{"compound": "Ti3ZrN2", "space_group": "Amm2, No. 38", "system": "(0 1 0) surface plane, thickness t = 10.4 Å", "method": "MS1", "E_vac − EF [eV]": 3.6}
{"compound": "Zr2MoAu", "space_group": "P4/mmm", "system": "(110) surface, 9.6 Å film", "method": "r²SCAN", "E_vac − EF [eV]": 4.2}
{"compound": "AgSc4Mg", "system": "(101)-oriented slab, with a thickness of about 13 Å", "method": "vdW-DF-C09", "E_vac − EF [eV]": 2.6}
{"compound": "Sc2BiO", "space_group": "P4/nmm", "system": "(100) surface, 10.5 Å film", "method": "LDA", "E_vac − EF [eV]": 3.5}
{"compound": "Sn2Sc6N", "space_group": "Fm-3m, No. 225", "system": "(1 1 1) surface plane, thickness t = 20.5 Å", "method": "PBEsol", "E_vac − EF [eV]": 3.8}
{"compound": "NiAlGe", "space_group": "F-43m", "system": "(110) surface, 5.9 Å film", "method": "r²SCAN", "E_vac − EF [eV]": 4.7}
{"compound": "TaZrHfSe6", "system": "neutral tantalum-on-hafnium antisite defect in a sheet, 36 atoms/cell", "method": "PBEsol", "E_vac − EF [eV]": 5.1}
{"compound": "Sn4Cu2Ag", "space_group": "R-3m, No. 166", "system": "(10-11) surface plane, thickness t = 11.2 Å", "method": "SOGGA", "E_vac − EF [eV]": 4.2}
{"compound": "YZrCo2", "space_group": "P4/mmm", "system": "(110) surface, 4.5 Å film", "method": "PBEsol", "E_vac − EF [eV]": 3.3}
{"compound": "AuWTa", "system": "(100)-oriented slab, with a thickness of about 8 Å", "method": "HISS", "E_vac − EF [eV]": 4.2}
{"compound": "NiCo3", "space_group": "Pmmn, No. 59", "system": "(1 0 0) surface plane, thickness t = 4.0 Å", "method": "PBEsol+SOC", "E_vac − EF [eV]": 5.1}
{"compound": "CoRuHfSc", "space_group": "F-43m, No. 216", "system": "(1 1 0) surface plane, thickness t = 8.9 Å", "method": "optB86b-vdW", "E_vac − EF [eV]": 4.3}
{"compound": "TeO3 (tellurium trioxide)", "system": "chlorine-for-oxygen substitution in a sheet, on 1 of 24 sublattice sites", "method": "PBEsol", "remark": "doubtful", "E_vac − EF [eV]": 6.5}
{"compound": "TaRu3Co2Al4", "space_group": "Amm2", "system": "(010) surface, 6.3 Å film", "method": "PBEsol", "E_vac − EF [eV]": 4.8}
{"compound": "TaS2", "system": "sheet", "method": "LDA", "E_vac − EF [eV]": 5.4}
{"compound": "Zr2C", "space_group": "R-3m", "system": "(10-11) surface, 11.3 Å film", "method": "WC", "E_vac − EF [eV]": 3.2}
{"compound": "Ti6RhCu", "space_group": "I4/mmm", "system": "(100) surface, 10.6 Å film", "method": "BEEF-vdW", "E_vac − EF [eV]": 4.1}
{"compound": "TaNbMoMn", "space_group": "P4mm", "system": "(110) surface, 8.8 Å film", "method": "MS0", "remark": "doubtful: the cells may be in different spin or electronic states, so their differences needn't come from the stated change", "E_vac − EF [eV]": 4.5}
{"compound": "MoNb8", "system": "(110)-oriented slab, thickness of about 14 Å, with substitution of the outermost Nb by Ti", "method": "HSE06", "remark": "doubtful", "E_vac − EF [eV]": 4.0}
{"compound": "rock-salt plutonium monoantimonide", "system": "(0 0 1) surface plane, thickness t = 15.4 Å", "method": "r²SCAN", "E_vac − EF [eV]": 4.1}
{"compound": "NiFe", "system": "(110) film, about 10 Å thick ({110} on the underlying cubic axes), with Co for the outermost Fe", "method": "PBEsol", "E_vac − EF [eV]": 4.5}
{"compound": "CuRhYLa", "system": "(110)-oriented slab, thickness of about 10 Å, with substitution of the outermost La by Sc", "method": "PBEsol", "E_vac − EF [eV]": 3.2}
{"compound": "AlZn2Y2", "space_group": "P4/mbm, No. 127", "system": "(1 0 0) surface plane, thickness t = 10.4 Å", "method": "WC", "E_vac − EF [eV]": 2.3}
{"compound": "Pt5Co", "space_group": "Cmmm, No. 65", "system": "(0 1 0) surface plane, thickness t = 17.4 Å", "method": "N12", "E_vac − EF [eV]": 5.2}